Q: What does HISS give for Tc_Zr in monoclinic ZrO2 (N↑ − N↓ equivalent to 1 μB at q = +2 and 2 μB at q = +1) (remark: such values missed their lab check)?
A: The full width at half maximum of the emission band at 0 K for electron capture at charge +2 is 0.57 eV.

Task: estimate the rev-vdW-DF2 result for an ordered monolayer of the phosphonic acid C11H26NO3P (R-PO(OH)2 → RPO3H* + ½ H2, R = 11-aminoundecyl) on adsorbate-free Co(0001) surface (Γ = 4.76 molecules nm⁻², 1/cell) (remark: not checked against measurements).
Answer: energy of reaction per attached molecule starting from the unfunctionalised substrate and the gas (negative if downhill) -2.66 eV, area-normalized reaction energy with respect to the uncoated substrate and the vapor (negative values favorable) -12.7 eV/nm² and bare-substrate work function 5.23 eV